Simulation summary

ZrGa3 in I4/mmm | r²SCAN | mass of Al taken up in step 1 relative to initial sample mass 4.5 %
AlTaNi2 in Fm-3m | r²SCAN | mass of Al taken up in step 1 relative to initial sample mass 4.1 %